Computed values

r²SCAN predicts that an In atom (neighbours O at 1.99, 2.02, 2.15 and 2.24 Å; nearest metal Ga at 2.90 Å; 2.22 Å from the defect) at an O vacancy (charge +2; the missing O was bonded to 2 In and 1 Ga; nearest metals In at 2.2 Å, Ga at 2.3 Å, Zn at 2.8 Å and In at 3.3 Å) in amorphous InGaZnO4 of low density (4.75 g/cm³) (remark: not checked against measurements; a learned potential made the glass; includes a lasting rearrangement of the glass; without the cell's charged background, about 0.2 eV higher per unit of positive charge; with the core hole its sign may differ) has an initial-state chemical shift of the In 1s binding energy from its mean in the defect-free film of 0.80 eV and an initial-state In 1s core-level binding energy shift relative to the same atom in the defect-free structure of 0.88 eV.
r²SCAN gives an In atom (with a share of the trapped electrons; neighbours O at 2.16, 2.23, 2.34 and 2.62 Å; nearest metal Zn at 2.73 Å; 3.13 Å from the defect) at interstitial H (charge -1; as a hydroxyl; nearest metals Zn at 2.4 Å, Ga at 2.6 Å, Ga at 2.7 Å, Zn at 3.0 Å and Ga at 3.0 Å) in amorphous phase of In-Ga-Zn-O with 1:1:2 cation stoichiometry (remark: not checked against measurements; a learned potential made the glass; metals trap two of the electrons, and in HSE06 such forms are almost never as stable as charge +1; without the cell's charged background, about 0.2 eV higher per unit of positive charge; with the core hole its sign may differ) an initial-state chemical shift of the In 1s binding energy from its mean in the defect-free film of 0.39 eV and an initial-state In 1s core-level binding energy shift relative to the same atom in the defect-free structure of 0.27 eV.
r²SCAN predicts that an In atom (with a share of the trapped electrons; neighbours O at 2.19, 2.20, 2.23 and 2.24 Å; nearest metal In at 2.99 Å; 1.92 Å from the defect) at an O vacancy holding one H (charge -1; as H on metal; the missing O was bonded to 3 In; nearest metals In at 1.8 Å, In at 1.9 Å, In at 2.1 Å, Ga at 3.5 Å and In at 3.7 Å) in amorphous phase of In-Ga-Zn-O with 3:1:1 cation stoichiometry (remark: not checked against measurements; a learned potential made the glass; it may ionize in a larger cell; metals trap two of the electrons, and in HSE06 such forms are almost never as stable as charge +1; without the cell's charged background, about 0.2 eV higher per unit of positive charge; with the core hole its sign may differ) has an initial-state chemical shift of the In 1s binding energy from its mean in the defect-free film of 0.14 eV and an initial-state In 1s core-level binding energy shift relative to the same atom in the defect-free structure of -0.04 eV.
r²SCAN gives an In atom (bonded to 6 O; 3.99 Å from the defect) at interstitial H (charge -1; as a hydroxyl; nearest metals In at 2.6 Å, In at 2.7 Å, In at 2.8 Å, In at 2.9 Å and In at 3.0 Å) in amorphous In2O3 (remark: not checked against measurements; a learned potential made the glass; metals trap two of the electrons, and in HSE06 such forms are almost never as stable as charge +1; includes a lasting rearrangement of the glass; without the cell's charged background, about 0.2 eV higher per unit of positive charge; with the core hole its sign may differ) an initial-state chemical shift of the In 1s binding energy from its mean in the defect-free film of -0.16 eV and an initial-state In 1s core-level binding energy shift relative to the same atom in the defect-free structure of -0.44 eV.
r²SCAN predicts that an In atom (bonded to 5 O; 3.92 Å from the defect) at an O vacancy holding one H (charge -1; as H on metal; the missing O was bonded to 1 In, 1 Ga and 1 Zn; nearest metals Ga at 1.4 Å, In at 1.8 Å, Zn at 2.2 Å, In at 3.2 Å and Zn at 3.3 Å) in amorphous In-Ga-Zn oxide (In:Ga:Zn = 4:2:3) (remark: not checked against measurements; a learned potential made the glass; it may ionize in a larger cell; metals trap two of the electrons, and in HSE06 such forms are almost never as stable as charge +1; without the cell's charged background, about 0.2 eV higher per unit of positive charge; with the core hole its sign may differ) has an initial-state chemical shift of the In 1s binding energy from its mean in the defect-free film of -0.09 eV and an initial-state In 1s core-level binding energy shift relative to the same atom in the defect-free structure of 0.03 eV.
r²SCAN gives an In atom (neighbours O at 2.16, 2.19, 2.20, 2.21 and 2.25 Å; H at 1.81 Å; nearest metal In at 3.24 Å; 1.81 Å from the defect) at interstitial H (charge -1; as H on metal; nearest metals In at 1.8 Å, In at 2.1 Å, In at 3.1 Å, In at 3.5 Å and In at 3.7 Å) in amorphous indium gallium oxide with an atomic In:Ga ratio of 3:1 (remark: not checked against measurements; a learned potential made the glass; usually not the lowest form at this charge; without the cell's charged background, about 0.2 eV higher per unit of positive charge; with the core hole its sign may differ) an initial-state chemical shift of the In 1s binding energy from its mean in the defect-free film of -0.42 eV and an initial-state In 1s core-level binding energy shift relative to the same atom in the defect-free structure of -0.22 eV.
r²SCAN predicts that an In atom (bonded to 5 O; to 6 O without the defect; 2.31 Å from the defect) at an O vacancy (charge 0; the missing O was bonded to 3 In; nearest metals In at 1.7 Å, In at 1.9 Å, In at 2.3 Å, In at 3.1 Å and Ga at 3.3 Å) in amorphous phase of In-Ga-Zn-O with 2:1:1 cation stoichiometry (remark: not checked against measurements; a learned potential made the glass; with the core hole its sign may differ) has an initial-state chemical shift of the In 1s binding energy from its mean in the defect-free film of 0.53 eV and an initial-state In 1s core-level binding energy shift relative to the same atom in the defect-free structure of 0.20 eV.
r²SCAN gives an In atom (bonded to 6 O; to 5 O without the defect; 3.97 Å from the defect) at an O vacancy (charge +2; the missing O was bonded to 1 In, 2 Ga and 1 Zn; nearest metals Zn at 2.0 Å, In at 2.1 Å, Ga at 2.2 Å, Ga at 2.3 Å and In at 3.7 Å) in amorphous In-Ga-Zn oxide (In:Ga:Zn = 3:1:2) (remark: not checked against measurements; a learned potential made the glass; includes a lasting rearrangement of the glass; without the cell's charged background, about 0.2 eV higher per unit of positive charge; with the core hole its sign may differ) an initial-state chemical shift of the In 1s binding energy from its mean in the defect-free film of -0.13 eV and an initial-state In 1s core-level binding energy shift relative to the same atom in the defect-free structure of 0.20 eV.
r²SCAN predicts that an In atom (bonded to 4 O and 1 H; to 5 O without the defect; 1.98 Å from the defect) at an O vacancy holding one H (charge -1; as H on metal; the missing O was bonded to 3 In; nearest metals In at 2.1 Å, In at 2.2 Å, In at 2.3 Å, In at 2.6 Å and In at 3.6 Å) in amorphous phase of In-Ga-Zn-O with 10:1:1 cation stoichiometry (remark: not checked against measurements; a learned potential made the glass; it may ionize in a larger cell; metals trap two of the electrons, and in HSE06 such forms are almost never as stable as charge +1; without the cell's charged background, about 0.2 eV higher per unit of positive charge; with the core hole its sign may differ) has an initial-state chemical shift of the In 1s binding energy from its mean in the defect-free film of 0.42 eV and an initial-state In 1s core-level binding energy shift relative to the same atom in the defect-free structure of 0.69 eV.
r²SCAN gives an In atom (with a share of the trapped electrons; neighbours O at 2.09, 2.25 and 2.32 Å; H at 2.21 Å; nearest metal In at 2.88 Å; 1.92 Å from the defect) at an O vacancy holding one H (charge -1; as H on metal; the missing O was bonded to 3 In; nearest metals In at 1.9 Å, In at 2.2 Å, In at 2.4 Å, In at 2.5 Å and Ga at 3.6 Å) in amorphous phase of In-Ga-Zn-O with 5:1:6 cation stoichiometry (remark: not checked against measurements; a learned potential made the glass; it may ionize in a larger cell; metals trap two of the electrons, and in HSE06 such forms are almost never as stable as charge +1; includes a lasting rearrangement of the glass; without the cell's charged background, about 0.2 eV higher per unit of positive charge; with the core hole its sign may differ) an initial-state chemical shift of the In 1s binding energy from its mean in the defect-free film of 0.59 eV and an initial-state In 1s core-level binding energy shift relative to the same atom in the defect-free structure of 0.68 eV.
r²SCAN gives an In atom (bonded to 5 O; 3.80 Å from the defect) at an O vacancy (charge +2; the missing O was bonded to 3 In and 1 Ga; nearest metals In at 2.2 Å, In at 2.3 Å, In at 2.4 Å, Ga at 2.4 Å and In at 3.1 Å) in amorphous In-Ga-Zn oxide (In:Ga:Zn = 4:1:1) (remark: not checked against measurements; a learned potential made the glass; without the cell's charged background, about 0.2 eV higher per unit of positive charge; with the core hole its sign may differ) an initial-state chemical shift of the In 1s binding energy from its mean in the defect-free film of 0.18 eV and an initial-state In 1s core-level binding energy shift relative to the same atom in the defect-free structure of 0.23 eV.
r²SCAN predicts that an In atom (bonded to 5 O; to 6 O without the defect; 3.33 Å from the defect) at interstitial H (charge -1; as H on metal; nearest metals Zn at 1.6 Å, Zn at 1.8 Å, Zn at 2.3 Å, Zn at 3.1 Å and In at 3.3 Å) in amorphous indium zinc oxide with an atomic In:Zn ratio of 1:2 (remark: not checked against measurements; a learned potential made the glass; usually not the lowest form at this charge; includes a lasting rearrangement of the glass; without the cell's charged background, about 0.2 eV higher per unit of positive charge; with the core hole its sign may differ) has an initial-state chemical shift of the In 1s binding energy from its mean in the defect-free film of -0.10 eV and an initial-state In 1s core-level binding energy shift relative to the same atom in the defect-free structure of 0.04 eV.
r²SCAN gives an In atom (bonded to 5 O; 3.11 Å from the defect) at interstitial H (charge -1; as a hydroxyl; nearest metals Ga at 2.4 Å, In at 2.8 Å, In at 2.9 Å, In at 3.1 Å and Ga at 3.1 Å) in amorphous In-Ga-Zn oxide (In:Ga:Zn = 3:2:1) (remark: not checked against measurements; a learned potential made the glass; metals trap two of the electrons, and in HSE06 such forms are almost never as stable as charge +1; includes a lasting rearrangement of the glass; without the cell's charged background, about 0.2 eV higher per unit of positive charge; with the core hole its sign may differ) an initial-state chemical shift of the In 1s binding energy from its mean in the defect-free film of -0.20 eV and an initial-state In 1s core-level binding energy shift relative to the same atom in the defect-free structure of -0.28 eV.
r²SCAN predicts that an In atom (bonded to 5 O; 3.86 Å from the defect) at an O vacancy holding one H (charge +1; as H on metal; the missing O was bonded to 1 In and 2 Ga; nearest metals Ga at 2.0 Å, In at 2.0 Å, Ga at 2.4 Å, Ga at 3.5 Å and Zn at 3.5 Å) in amorphous In-Ga-Zn oxide (In:Ga:Zn = 2:3:1) (remark: not checked against measurements; a learned potential made the glass; without the cell's charged background, about 0.2 eV higher per unit of positive charge; with the core hole its sign may differ) has an initial-state chemical shift of the In 1s binding energy from its mean in the defect-free film of 0.28 eV and an initial-state In 1s core-level binding energy shift relative to the same atom in the defect-free structure of 0.09 eV.
r²SCAN gives an In atom (neighbours O at 2.04, 2.20, 2.21, 2.35 and 2.43 Å; H at 1.89 Å; nearest metal Zn at 3.18 Å; 1.89 Å from the defect) at an O vacancy holding one H (charge +1; as H on metal; the missing O was bonded to 3 In and 1 Zn; nearest metals Zn at 1.6 Å, In at 2.1 Å, In at 2.6 Å, Zn at 3.0 Å and In at 3.0 Å) in amorphous phase of In-Ga-Zn-O with 5:1:3 cation stoichiometry (remark: not checked against measurements; a learned potential made the glass; without the cell's charged background, about 0.2 eV higher per unit of positive charge; with the core hole its sign may differ) an initial-state chemical shift of the In 1s binding energy from its mean in the defect-free film of 0.36 eV and an initial-state In 1s core-level binding energy shift relative to the same atom in the defect-free structure of 0.43 eV.
r²SCAN gives an In atom (bonded to 6 O; to 5 O without the defect; 3.36 Å from the defect) at an O vacancy (charge 0; the missing O was bonded to 1 In and 2 Ga; nearest metals In at 1.7 Å, Ga at 1.8 Å, Ga at 2.5 Å, Ga at 3.3 Å and In at 3.4 Å) in amorphous indium gallium oxide with an atomic In:Ga ratio of 2:1 (remark: not checked against measurements; a learned potential made the glass; includes a lasting rearrangement of the glass; with the core hole its sign may differ) an initial-state chemical shift of the In 1s binding energy from its mean in the defect-free film of 0.53 eV and an initial-state In 1s core-level binding energy shift relative to the same atom in the defect-free structure of -0.07 eV.
r²SCAN predicts that an In atom (bonded to 6 O; 3.90 Å from the defect) at interstitial H (charge +1; as a hydroxyl; nearest metals Ga at 2.4 Å, Ga at 2.5 Å, Ga at 2.5 Å, Ga at 2.7 Å and In at 3.2 Å) in amorphous In-Ga-Zn oxide (In:Ga:Zn = 1:3:2) (remark: not checked against measurements; a learned potential made the glass; without the cell's charged background, about 0.2 eV higher per unit of positive charge; with the core hole its sign may differ) has an initial-state chemical shift of the In 1s binding energy from its mean in the defect-free film of 0.73 eV and an initial-state In 1s core-level binding energy shift relative to the same atom in the defect-free structure of 0.10 eV.
r²SCAN predicts that an In atom (bonded to 6 O; 3.49 Å from the defect) at interstitial H (charge +1; as a hydroxyl; nearest metals Zn at 2.4 Å, In at 2.6 Å, In at 2.7 Å, Zn at 2.8 Å and Ga at 2.9 Å) in amorphous phase of In-Ga-Zn-O with 2:2:1 cation stoichiometry (remark: not checked against measurements; a learned potential made the glass; without the cell's charged background, about 0.2 eV higher per unit of positive charge; with the core hole its sign may differ) has an initial-state chemical shift of the In 1s binding energy from its mean in the defect-free film of 0.13 eV and an initial-state In 1s core-level binding energy shift relative to the same atom in the defect-free structure of 0.21 eV.